Calculated properties

* rhombohedral graphitic C<sub>3</sub>N<sub>4</sub>: r2SCAN+rVV10 magnetic moment per atom 0.00 Bohr magnetons per atom